With HSE, we obtain for a C–Sb defect pair (C(i)–Sb(Si)) in Si (charge 0, spin 1/2, about Cs symmetry, nucleus: Si with 4 Si at 2.33 to 2.36 Å, 3.71 Å from the atom with the most spin, mean of 2 alike) a net spin on the atom (in its Voronoi cell) of 0.028 electrons, a net s spin on the atom (in its PAW sphere) of 0.003 electrons, a net p spin on the atom (in its PAW sphere) of 0.008 electrons and a net d spin on the atom (in its PAW sphere) of 0.001 electrons.